DFT results

Ga substituting for Al near the interface of Al$_{2}$O$_{3}$ on Al$_{0.25}$Ga$_{0.75}$N(0001), interface 2, Al$_{0.25}$Ga$_{0.75}$N (000$\bar{1}$) (N face)/amorphous Al$_{2}$O$_{3}$, d = 1.2 Å into the Al$_{2}$O$_{3}$, site bonded to 1 N + 4 O atoms by TASK (remark: one site in one model; shallow levels aren't counted) -> stable charge across the gap of Al0.25Ga0.75N 0.00 e
near-interface Si dangling bond (three N neighbours) with an extra Cl, Si$_{3}$N$_{4}$ on polar-face Al$_{0.25}$Ga$_{0.75}$N, interface 2, Al$_{0.25}$Ga$_{0.75}$N (000$\bar{1}$) (N face)/amorphous Si$_{3}$N$_{4}$, d = 5.1 Å into the Si$_{3}$N$_{4}$ by DFT (r2SCAN) (remark: one site in one model; shallow levels aren't counted; a lower structure may be missing) -> stable charge across the gap of Al0.25Ga0.75N 0.00 e